Calculated properties

Sr2PdAl7 (P-4m2); r²SCAN; width of the hyperbolic region: 0.00 eV; average interband dielectric loss factor ε″ over the 800–2500 nm band: 27
OsBrCl<sub>3</sub> (P2<sub>1</sub>/c, No. 14); r²SCAN+rVV10; energy above hull (E<sub>hull</sub>): 57 meV atom⁻¹; cohesive energy per atom: 3.32 eV atom⁻¹; D<sub>calc</sub>: 4.98 g/cm^3; formation energy E<sub>f</sub> calculated with spin–orbit coupling (SOC): -0.524 eV atom⁻¹